[CCSD(T)//ωB97X-D3(BJ)] the gas-phase silylation VCl4 + SiHCl3 → V(SiCl3)Cl3 + HCl (remark: not checked against measurements): ΔHr(T = 298 K) = 102.8 kJ/mol
[PBE0-D3(BJ)//ωB97X-D3(BJ)] gas-phase ligand exchange PtH2(MeCp)(CH3) + SiH4 → PtH3(MeCp) + SiH3CH3 (remark: not checked against measurements): ΔHr(T = 298 K) = -64.8 kJ/mol